DFT results

r²SCAN predicts that orthorhombic scandium sesquiselenide (Sc₂Se₃) in Pnma, orthorhombic ((100) in-plane biaxial strain of -2%) has a harmonic average of the effective mass of holes over crystal directions of 0.608 m_e, an elastic strain energy of 7.810 meV per atom and an average in-plane normal stress (+ tensile, − compressive) of -2.932 GPa.